wurtzite GaN (space group P63mc), Fe on Ga's site next to interstitial N; r2SCAN meta-GGA; E_b (> 0 is attractive) for (Fe_Ga-N_i)•• from Fe_Ga× + N_i•• 0.95 eV; E_b (> 0 is attractive) for (Fe_Ga-N_i)• from Fe_Ga× + N_i• 0.95 eV; E_b (> 0 is attractive) for (Fe_Ga-N_i)× from Fe_Ga× + N_i× 1.39 eV; E_b (> 0 is attractive) for (Fe_Ga-N_i)′ from Fe_Ga× + N_i′ 1.11 eV